crystal	case	theory	remark	result
clean MgO(100)	C atom (bonded to 2 O, and to O of the surface) of intact adsorbed CO2, adsorbed at a surface density of 0.71 × 10¹⁴ per cm²	r2SCAN+rVV10	-	d(C–O) 1.24 Å; C–O bond length to the surface 1.43 Å; Δz above the uppermost heavy atom of the adsorbate-free surface 1.5 Å
Ir(111) with one fcc-bound O atom per four top-layer Ir atoms (2×2 periodicity)	C atom (bonded to O and Ir of the surface) of reacted CF (split into CO (with O from the slab, on Ir) and F (on Ir)), adsorbed at a surface density of 0.98 × 10¹⁴ per cm²	r2SCAN+rVV10	other products may be lower	C–O bond length to the surface 1.14 Å; C–Ir bond length to the surface 1.85 Å; Δz above the uppermost heavy atom of the adsorbate-free surface 0.8 Å
bare Ru(0001) slab	C atom (in CO; bonded to O, and to 3 Ru of the surface; one of 2 alike) of reacted Cr(CO)6 (split into C4CrO4 (on Ru) and 2 × CO (on Ru)), adsorbed at a surface density of 0.99 × 10¹⁴ per cm²	r2SCAN+rVV10	other products may be lower	d(C–O) 1.19 Å; shortest C–Ru bond length to the surface 2.05 Å; length of the longest bond from carbon to surface ruthenium 2.19 Å; Δz above the uppermost heavy atom of the adsorbate-free surface 1.4 Å
monoclinic hafnium oxide	complex formed by a C-for-O substitution and a Sr-for-Hf substitution, q = -1, 3-coordinate O site, point group C1	PBEsol at r2SCAN's lattice	-	C–O bond length at the defect 1.454 Å